r²SCANh gives Bi₃InTe₆ in R3m an E_form of -0.30 eV/atom.
DFT-r2SCAN gives ZrPd₆Cu in P4/mmm an E_form of -0.47 eV/atom.